Computed values

Compound; System; Theory; Remark; Result
gaseous BFBr2; name: dibromofluoroborane; ωB97M-V//ωB97X-D3(BJ); not checked against measurements; "adiabatic electron affinity (AEA) 0.41 eV; vertical detachment energy of the anion 1.84 eV"
gaseous RuCpMe; name: (cyclopentadienyl)(methyl)ruthenium; ωB97M-V//ωB97X-D3(BJ); "not checked against measurements; a ground state's spin is unsure"; "adiabatic electron affinity (AEA) 0.38 eV; vertical detachment energy of the anion 0.58 eV"
gaseous Ti(SH)2; name: bis(sulfanyl)titanium; r2SCAN-D4//ωB97X-D3(BJ); "not checked against measurements; a ground state's spin is unsure"; adiabatic electron affinity (AEA) 1.16 eV
gaseous LaCl2(NHMe2); name: dichloro(dimethylamine)lanthanum; ωB97M-V//ωB97X-D3(BJ); not checked against measurements; adiabatic electron affinity (AEA) 0.72 eV
gaseous Ir(C5Me5)(C2H4)2; name: bis(ethylene)(pentamethylcyclopentadienyl)iridium; ωB97M-V//ωB97X-D3(BJ); "not checked against measurements; more diffuse functions might bind the anion more; the ion is at best metastable; a dipole-bound anion wouldn't show in this basis"; adiabatic electron affinity (AEA) -0.80 eV
gaseous AsH2AsH; -; ωB97M-V//ωB97X-D3(BJ); not checked against measurements; adiabatic electron affinity (AEA) 1.51 eV
gaseous MnCl(CO)5; name: pentacarbonylchloromanganese; PBE0-D3(BJ)//ωB97X-D3(BJ); not checked against measurements; "adiabatic electron affinity (AEA) 1.59 eV; vertical detachment energy of the anion 2.39 eV"
gaseous Sn(dmamp)2; name: bis(1-dimethylamino-2-methyl-2-propoxo)tin; B2GP-PLYP-D3(BJ)//ωB97X-D3(BJ); "not checked against measurements; the ion is at best metastable"; "adiabatic electron affinity (AEA) for forming the rearranged anion -0.30 eV; VDE of the rearranged anion 1.00 eV"